Al(dmap)(CH3) adsorbed on Al-terminated θ-CuAl2(001), dmap: 1-dimethylamino-2-propoxide by rev-vdW-DF2 => net Bader charge of the adsorbate -0.44 e, adsorbate-induced work function change, one adsorbate per 1.46 nm² -1.16 eV, ω_max of the adsorbate (harmonic) 3051 cm^-1